First-principles data

Compound  Symmetry  Functional  net spin moment [μ_B/atom]
ordered Hf₀.₅Ti₀.₅Pt₃  P6₃/mmc  r²SCAN  0.00
Ti₂NbCdB₄  P6̄m2  r²SCAN  0.00
NaBi4Mg2O4F9  I4/mmm  HSE06  0.00
Pb₂SnAs₂  R3̄m  optB86b-vdW  0.00
ZnIn2SnP4  I-42m  r2SCAN+rVV10  0.00
CaSiTeO6  P-6c2  r²SCAN  0.00
FeCo₃Be₄  Im3̄m  r²SCAN  0.48
Cr₃BeSiB₄  Imm2  r²SCAN  0.00
Hg₃As₄O₈  P2/c  r2SCAN+rVV10  0.00
ThMgAsN  P4/nmm  HSEsol  0.00
CrB₂P₄  P6₃/mmc  HSE06  0.00
AgHg₂GaS₄  I4̄2m  r²SCAN  0.00